First-principles data

We ran HSE06 on neutral antisite Fe on the Co sublattice (8-fold site) in Fe2Co3 (space group I4/mmm) (supercell of 25 atoms) and found that its D(E) averaged from about 0.4 eV below to about 0.4 eV above EF is 0.245 states/eV per atom, its spin polarisation near the Fermi level is -10.94 %, its total spin moment per cell is 58.24 μB and its largest atomic spin magnetic moment is 3.194 μB.
When Ti4InSnC2 (11-20) (space group P-6m2) (6.2 Å thick film) is calculated with PBEsol, the γ_surf is 2.37 J/m².
We ran r2SCAN on an As-on-W substitution in wolframite-type ZnWO4 (1 in every 4 substituted) and found that its a-axis lattice constant is 4.631 angstrom, its cell parameter along the b axis is 5.669 angstrom, its c is 4.884 angstrom, its mean distance between the dopant and its 6 nearest neighbours is 1.857 angstrom and its volume change per atom is -2.503 %.
When Hf5Ga2C3 (space group C2/m) is calculated with PBEsol, the D(E) averaged from about 0.4 eV below to about 0.4 eV above EF is 0.276 states/eV per atom.
When Ti2WMn3 (space group P4/mmm) is calculated with PBEsol, the D(E) averaged from about 0.4 eV below to about 0.4 eV above EF is 0.678 states/eV per atom, the spin polarisation near the Fermi level is -16.05 % and the largest atomic spin magnetic moment is 0.502 μB.
When CaYPt2 (110) (space group P4/mmm) (9.8 Å thick film) is calculated with vdW-DF-C09, the work function is 2.75 eV.
We ran r2SCAN on an Ag-on-Cu substitution in Mg5CuO6 (space group C2/m) (1 in every 4 substituted) and found that its energy of substitution is 1.88 eV.
We ran r2SCAN on La2CoRhO6 (11-20) (space group R-3) (5.6 Å thick film) and found that its largest atomic spin magnetic moment is 1.819 μB.
We ran r2SCAN on SnSi3CGe3 (010) (space group Amm2) (20.6 Å thick film) (remark: doubtful: the cells may differ in a second way, such as a distortion that only some of them made, so their differences needn't come from the stated change) and found that its D(E) averaged from about 0.2 eV below to about 0.2 eV above EF is 0.228 states/eV per atom.
We ran PBEsol on Li3Lu3Se5S (space group Cm) (remark: doubtful) and found that its conduction-band effective mass is 0.38 m0.
When a neutral S vacancy (site 3 of 5) in Hf2Zr2NbS10 (space group P-3m1) (supercell of 45 atoms) is calculated with r2SCAN+D3(BJ), the D(E) averaged from about 0.4 eV below to about 0.4 eV above EF is 0.363 states/eV per atom.
When a P-on-As substitution in K3BAs2 (space group C2/c) (1 in every 8 substituted) is calculated with r2SCAN+D3(BJ)-ATM (remark: doubtful: it includes the strain energy of another functional's geometry), the energy of substitution is -0.13 eV.